Calculated properties

Crystal, Space group, Case, Theory, Remark, Magnetization M [μB/atom], experiment
CdCoF5, Immm, +2.4% shear strain between [010] and [001], DFT-PBEsol, doubtful: two programs disagree under PBEsol, 0.57, -
MnAl2TiO6, R3, -, r2SCAN+rVV10, not the ground state, 0.50, -
CaMnAsH, #129, at 10 GPa, DFT-PBEsol, -, 0.40, -
γ-MnS, P63mc, at 0.5 GPa, DFT-r2SCAN, not the ground state, 2.50, -
strontium nickel tantalum oxide (Sr₂NiTaO₆), #225, spins ferromagnetic, DFT-r2SCAN, -, 0.10, -
vanadium chromium manganese germanide (VCrMnGe), #216, -3.6% uniaxial strain along [110], DFT-PBEsol, doubtful, 0.47, -
intermetallic Mn₂Sn, #189, -, DFT-r2SCAN, -, 2.23, Mn2Sn (P63/mmc): saturation moment per atom = 0.9 μB
corundum-type V₂O₃, #167, +2% uniaxial strain along [11-20], DFT-HSE06, -, 0.80, -
intermetallic W₂CoPtNi₂, #99, -, LAK, -, 0.49, -
intermetallic CoCu, #164, at 5 GPa, MVS, -, 0.89, -
VMo2TaSe8, P3m1, +1.5% uniaxial strain along [11-20], r2SCAN+rVV10, -, 0.14, -
La₂MnZnAs₂S₂, #115, -, DFT-PBEsol, -, 0.00, -